{"formula": "tetragonal MoMnAs", "sg": "P42/mmc, #131", "xc": "r2SCAN+rVV10", "density of states within about 0.4 eV of the Fermi level [states/eV per atom]": 0.417, "energy relative to the F-43m order [meV/atom]": 206.7}
{"formula": "trigonal Zr2Nb3CrN6", "sg": "P3m1, #156", "case": "FM state", "xc": "HSE03", "density of states within about 0.4 eV of the Fermi level [states/eV per atom]": 0.316, "spin polarisation near the Fermi level [%]": -9.67, "largest spin moment on one atom [μB]": 2.412}